Calculated properties

## nearest-neighbor Cl_Se–Cl_Se pair on opposite sides of a free-standing 2H-WSe₂ monolayer
r²SCAN+rVV10 results
equilibrium charge state at midgap: 0.00 e

## Cd_W in free-standing monolayer 2H-WS₂
rev-vdW-DF2 results
equilibrium charge state at midgap: 0.00 e

## Ni substitutional at the S site of freestanding single-layer 1T-HfS₂
hybrid DFT (HSE06) results
remark: a further charge may be stable
equilibrium charge state at midgap: 1 e
highest stable charge state: 2 e
minimum stable charge state: 0.00 e

## Zn on In's site beside a vacancy of Se in free-standing monolayer InSe
hybrid DFT (HSE06) results
equilibrium charge state at midgap: 0.00 e
highest stable charge state: 1 e
minimum stable charge state: -1 e

## C_Se–V_Se complex with the vacancy across the layer in free-standing monolayer 2H-MoSe₂
rev-vdW-DF2 results
equilibrium charge state at midgap: 0.00 e

## intralayer interstitial H_i in unsupported monolayer GaS
hybrid DFT (HSE06) results
equilibrium charge state at midgap: 1 e
highest stable charge state: 1 e
minimum stable charge state: -1 e

## Cr-for-W substitution in a suspended 2H Janus WSSe monolayer
hybrid DFT (HSE06) results
equilibrium charge state at midgap: 0.00 e
highest stable charge state: 0.00 e
minimum stable charge state: -1 e

## CH on Se's site in free-standing monolayer PdSe2 (pentagonal)
r²SCAN+rVV10 results
equilibrium charge state at midgap: -1 e